Calculated properties

Formula; Symmetry; System; Functional; Remark; Result
TaNbCo4Mo2; P-4m2; -; DFT (PBEsol); -; volume 13 Å³ per atom
rhombohedral ordered Ta0.2Nb0.8N; R-3m, No. 166; under 1.5 GPa pressure; r2SCAN meta-GGA; -; "lattice constant a 3.116 Å; lattice constant c 38.12 Å; density 9.679 g/cm³; mean distance to the nearest neighbour 2.192 Å; shortest distance from Ta to its first shell of neighbours 2.171 Å; longest distance from Ta to its first shell of neighbours 2.171 Å"
Sc2PSe; Pmmn; -; PET-MAD-S 1.6 (machine-learned potential); -; bulk modulus 82 GPa
tetragonal B2Fe2Ni; P4/mbm, No. 127; -; PBEsol+SOC; -; "density of states within about 0.2 eV of the Fermi level 0.854 states/eV per atom; largest spin moment on one atom 1.460 μB; largest orbital moment on one atom, in size 0.018 μB"
tetragonal BCFeHf; P4/nmm, No. 129; +4.5% isotropic strain within the (001) plane; HSE06 hybrid DFT; not the ground state; "density of states within about 0.2 eV of the Fermi level 0.298 states/eV per atom; spin polarisation near the Fermi level 0.20 %; largest spin moment on one atom 2.245 μB"
monoclinic Br4Cl2InLu; C2, No. 5; keeping the YLuCl2Br4 lattice; B1WC; -; calculated smallest direct gap 3.944 eV
CuNiAl12; R-3; -1% uniaxial strain along [11-20]; r2SCAN meta-GGA; -; "lattice constant c 13.61 Å; density 3.552 g/cm³; mean distance to the nearest neighbour 2.695 Å; shortest distance from Cu to its first shell of neighbours 2.726 Å; longest distance from Cu to its first shell of neighbours 2.786 Å"
monoclinic As2In3P; Pm, No. 6; Pm atomic arrangement with 44% mixed pairs; HSE06 hybrid DFT; -; volume 28 Å³ per atom